Simulation summary

We ran PET-MAD-S 1.6 (machine-learned potential) on Cu$_{2}$Ca$_{3}$O$_{5}$ (Immm, #71) (+1% biaxial strain in the (010) plane, other dimensions held) and found that its energy relative to the unstrained cell is 2.096 meV/atom and its mean in-plane stress, positive in tension is 2.655 GPa. When V$_{2}$NbSi (Ama2, #40) (+1% biaxial strain in the (100) plane) is calculated with r2SCAN+SOC, the theoretical band gap is 0.0 eV. When Nb10PdPt (C2/m) is calculated with r²SCAN, the density of states within about 0.4 eV of the Fermi level is 0.882 states/eV per atom, the shear modulus (Hill average) is 64.33 GPa, the Young's modulus (Hill average) is 173.6 GPa, the Poisson's ratio (Hill average) is 0.349, the longitudinal speed of sound in a polycrystal is 5.331 km/s and the transverse speed of sound in a polycrystal is 2.565 km/s. When MoAu5 (P-62m) (+2% biaxial strain in the (0001) plane) is calculated with HSE06 (remark: doubtful: the cells may be in different spin or electronic states, so their differences needn't come from the stated change), the magnetic moment is 0.5 μB per atom.